Simulation summary

At the SG4 level, Ag2HgGeSe2Te2 (Fmm2, no. 42) (+3% uniaxial strain along [100]) (remark: without LO-TO splitting) shows a highest optical phonon frequency at Γ of 235 cm⁻¹.